| formula | space group | system | method | N↑ − N↓ summed over all Al atoms [electrons] | N↑ − N↓ summed over all Ca atoms [electrons] | N↑ − N↓ summed over all Ga atoms [electrons] | N↑ − N↓ summed over all N atoms [electrons] |
|---|---|---|---|---|---|---|---|
| wurtzite AlN | P6$_{3}$mc | complex of a calcium atom occupying an aluminum lattice site and a gallium atom occupying an aluminum lattice site, 0 charge state, S = 1/2, symmetry close to C1 | DD-PBE0 on HSE06 geometries | 0.00 | 0.05 | -0.01 | 0.96 |